formula & space group & functional & K$_0$ [GPa] \\
\hline
AuAgCa$_2$ & Amm2 & DFT (PBEsol) & 46 \\
C$_3$Si$_5$Ge$_8$ & R3m & DFT (PBEsol) & 95 \\
LaNbSe4 & C2/c & DFT (PBEsol) & 61 \\
Al$_6$Cu$_3$ScHf$_2$ & C2/m & PET-MAD-S 1.6 (machine-learned potential) & 104 \\
Cd$_3$Mg$_2$S$_2$Te$_3$ & Imm2 & PET-MAD-S 1.6+D3(BJ) (machine-learned potential) & 46 \\
Ga$_5$P$_3$As$_2$ & I$\bar{4}$m2 & r2SCAN meta-GGA & 82 \\
B$_4$P$_2$AsSb & P$\bar{4}$m2 & PET-MAD-S 1.6 (machine-learned potential) & 142 \\
HgBeZnTe3 & P3m1 & DFT (PBEsol) & 49 \\
In$_5$AsSb$_4$ & I$\bar{4}$ & SevenNet-0 (machine-learned potential) & 38 \\
Cd$_4$Se$_3$O & Cm & r2SCAN meta-GGA & 48 \\
HfScBa$_2$O$_6$ & Fm$\bar{3}$m & r2SCAN meta-GGA & 147 \\
Sn$_5$Se$_6$ & C2/m & MACE-MPA-0 (machine-learned potential) & 30 \\
WNbTa$_2$C$_3$ & R3m & DFT (PBEsol) & 310 \\
Mg$_3$CdO$_4$ & P$\bar{4}$m2 & PET-OMat-S (machine-learned potential) & 108 \\
HfYP$_2$ & R$\bar{3}$m & DFT (PBEsol) & 121 \\
GaAg$_2$EuGe & I4mm & HSE06 hybrid DFT & 62 \\